Computed values

| formula | symmetry | case | theory | remark | result | measured |
|---|---|---|---|---|---|---|
| Ca4S3 | Pm-3m | - | vdW-DF3-opt2 | - | density 2.39 g/cm³; energy above competing phases 70 meV/atom; states at Fermi level 0.10 per eV per atom | - |
| ZrRh2Au | P4/mmm | (110) surface | r2SCAN | - | surface energy 2.13 J/m² | - |
| OsZn$_{15}$Sn$_{16}$As$_{24}$N$_8$ | P1 | - | r2SCAN | - | energy of formation -0.09 eV per atom | - |
| Sr$_8$Y$_3$Cu$_8$BeNb$_4$O$_{32}$ | P1 | - | r2SCAN+U | - | bulk modulus 130 GPa | - |
| Ti$_2$CrRh | P4/mmm | - | r2SCAN | - | volume 14.4 Å³ per atom | - |
| SrBe$_2$N$_2$ | I4/mcm | start: r²SCAN | GW (G₀W₀@r2SCAN) | - | computed band gap 3.57 eV | - |
| NaCrSe$_2$ | R$\bar{3}$m | - | HSE06 | - | computed least direct gap 2.09 eV | - |
| HfPt$_2$ | Cmcm | - | r2SCAN | - | bulk modulus 216 GPa | - |
| Bi$_3$InS$_6$ | P2$_1$/m | - | the study of doping limits (r2SCAN+rVV10, against HSE06's band edges) | - | n-type doping limit below the conduction-band bottom 0.35 eV | - |
| rock-salt YN | - | - | r2SCAN | - | density 5.82 g/cm³; energy above competing phases -335 meV/atom; cohesive energy 6.42 eV/atom | density = 5.887 g/cm³ (X-ray), cohesive energy = 1197 kJ/mol (heats of formation) |
| Ni$_2$V$_4$O$_9$ | Cc | - | r2SCAN+U | - | computed band gap 0.45 eV | - |
| La$_3$Bi$_2$S (10$\bar{1}$3) | P$\bar{3}$m1 | - | r2SCAN | - | surface energy 0.62 J/m² | - |
| Cu2ZnSiTe2S2 | Fmm2 | (113) surface | r2SCAN | - | surface energy 0.38 J/m² | - |
| Nb$_3$W | Fm$\bar{3}$m | - | r2SCAN | - | bulk modulus 208 GPa | - |
| Y2Ni15Cu2 | R-3m | (10-10) surface | r2SCAN | - | work function 4.11 eV | - |
| Nd4Cu2O7 | C2/m | (310) surface | r2SCAN | - | surface energy 0.93 J/m² | - |
| Ti$_8$N$_5$ | R$\bar{3}$m | - | r2SCAN | - | volume 11.5 Å³ per atom | - |
| CuGa$_5$Se$_8$ | P$\bar{4}$2m | - | r2SCANh | - | energy of formation -0.70 eV per atom | - |
| Hf6C2N3 | P-31m | dilute Co solute | r2SCAN | - | heat of solution of Co 1.66 eV; heat of solution of Co at saturation 2.48 eV; change of volume by one atom of Co 11.0 Å³ | - |
| Ba$_3$Pt$_4$As$_4$ (114) | Immm | - | r2SCAN | - | surface energy 0.55 J/m² | - |
| Sr$_3$MgSi$_2$O$_8$ (11$\bar{2}$) | C2/c | - | r2SCAN | - | surface energy 1.11 J/m² | - |
| A-type Y$_2$O$_3$ | P$\bar{3}$m1 | - | r2SCAN (on a learned potential's structures, which DFT didn't relax again where its forces were small, with any size correction from that potential's own relaxations) | - | migration barrier for interstitial H along the easiest path 0.295 eV | - |
| Ba2SiSe4 | P21/m | - | r2SCAN+rVV10 | - | static permittivity that screens a point charge 12.6 | - |
| LaMg$_2$ZnP$_3$ | P6$_3$/mmc | - | HSE06 | - | computed least direct gap 2.02 eV; computed band gap with spin-orbit coupling 1.08 eV | - |
| Cu6FeTiSe8 | P-42m, #111 | - | r2SCAN | the magnetic order is undecided | largest atomic moment 2.99 μB; magnetisation 0.07 T; size of the spin polarisation at Fermi level 62 %; lead of parallel spins over the best other order 7 meV per magnetic atom | - |
| NaErTi2O6 | Pmn21 | (010) surface | r2SCAN | - | surface energy 1.05 J/m² | - |
| TiV$_8$W$_3$ (01$\bar{1}$3) | P3m1 | - | r2SCAN | - | surface energy 3.04 J/m² | - |
| C$_4$O$_2$S$_4$ | P2$_1$/c | - | r2SCAN+rVV10 | - | density 2.11 g/cm³; energy above competing phases 269 meV/atom; cohesive energy 5.03 eV/atom | - |
| CuPt-ordered Ga$_{0.5}$Al$_{0.5}$As | - | - | HSE06+D3 | - | net moment 0.00 μB per atom | - |
| GaVO$_4$ | I$\bar{4}$ | - | r2SCAN | - | energy of formation -2.29 eV per atom | - |
| Ni$_2$VTe$_3$ | P6$_3$/mmc | - | r2SCAN+rVV10 | - | net moment 0.00 μB per atom | - |
| ordered ZnSe$_{0.5}$S$_{0.5}$ | P$\bar{4}$m2 | - | r2SCAN | - | bulk modulus 71 GPa | - |